Sc3Pd2Zn3 in P-62m, no. 189, (10-10) slab, 17.9 Å film / HISS+SOC / average DOS within approximately ±0.2 eV of the Fermi level: 0.547 states/eV per atom
Hf6CuTe2, (10-10) film, about 13 Å thick (on the ordered crystal's own axes), with Zr for the outermost Hf / DFT (PBEsol) (remark: doubtful: the cells may be in different spin or electronic states, so their differences needn't come from the stated change) / average DOS within approximately ±0.2 eV of the Fermi level: 0.848 states/eV per atom
Nb6Mo5Cu in Immm, (001) surface, 13.5 Å film / HSE06 hybrid DFT / average DOS within approximately ±0.2 eV of the Fermi level: 0.691 states/eV per atom
SrNiCuSi in R3m, no. 160 / HSE06 hybrid DFT / average DOS within approximately ±0.2 eV of the Fermi level: 0.356 states/eV per atom / Fermi velocity averaged over the Fermi surface: 6.892 10⁵ m/s
Mg2Sc6N in Fm-3m, no. 225, (111) slab, 15.7 Å film / DFT (PBEsol) / average DOS within approximately ±0.2 eV of the Fermi level: 1.357 states/eV per atom
D019 MoCo3 in P6_3/mmc, no. 194, (0001) slab, 6.0 Å film / WC / average DOS within approximately ±0.2 eV of the Fermi level: 1.040 states/eV per atom / spin polarization around the Fermi energy: -46.01 % / highest spin magnetic moment among all atomic sites: 0.779 μB
SrTiIr in P4/nmm, (100) surface, 10.7 Å film / r2SCAN meta-GGA / average DOS within approximately ±0.2 eV of the Fermi level: 0.998 states/eV per atom
Zr4CrZn3 in P4/mmm, no. 123 / HISS / average DOS within approximately ±0.2 eV of the Fermi level: 0.575 states/eV per atom
NbW8, thin film exposing the (100) face, about 10 Å thick, with Mo for the outermost W / DFT (PBEsol) (remark: doubtful) / average DOS within approximately ±0.2 eV of the Fermi level: 0.912 states/eV per atom
YbPdBi in F-43m, no. 216 / v2-sregTM / average DOS within approximately ±0.2 eV of the Fermi level: 0.755 states/eV per atom / Fermi velocity averaged over the Fermi surface: 4.407 10⁵ m/s
CoNi2Cu2 in P-3m1, no. 164 / r2SCAN+rVV10 / average DOS within approximately ±0.2 eV of the Fermi level: 0.775 states/eV per atom / spin polarization around the Fermi energy: -62.15 % / highest spin magnetic moment among all atomic sites: 1.974 μB
Sr2Au2Al in Fdd2, no. 43, (100) slab, 8.1 Å film / r2SCAN meta-GGA / average DOS within approximately ±0.2 eV of the Fermi level: 0.472 states/eV per atom
Y2CuGa, (110) film, about 7 Å thick, with In for the outermost Ga / HSE06 hybrid DFT (remark: doubtful) / average DOS within approximately ±0.2 eV of the Fermi level: 0.438 states/eV per atom
Sc3HfCu2 in P4mm, no. 99, (110) slab, 9.0 Å film / DFT (PBEsol) / average DOS within approximately ±0.2 eV of the Fermi level: 1.306 states/eV per atom / highest spin magnetic moment among all atomic sites: 0.000 μB
Au3Cu in I4/mmm, no. 139, (100) slab, 5.9 Å film / DFT-LDA (remark: doubtful) / average DOS within approximately ±0.2 eV of the Fermi level: 0.313 states/eV per atom
ZrVSe4 in P2_1, no. 4, (100) slab, 11.1 Å film / optB88-vdW (remark: doubtful: the cells may differ in a second way, such as a distortion that only some of them made, so their differences needn't come from the stated change) / average DOS within approximately ±0.2 eV of the Fermi level: 0.454 states/eV per atom / spin polarization around the Fermi energy: 73.88 % / highest spin magnetic moment among all atomic sites: 1.082 μB